FeB-type LaSi [Pnma] | r2SCAN | magnetization M 0.00 μ_B/atom
LaB₂ [P6/mmm, hexagonal] | r2SCAN | V/N 13.8 Å3/atom
Ta₃Co₃GaSiAs [C222, orthorhombic] | DD-r2SCANH with spin-orbit coupling | calculated VBM–CBM gap 1.35 eV
Bi2SiO4 [Ccce] | r2SCAN+rVV10 | V/N 15.8 Å3/atom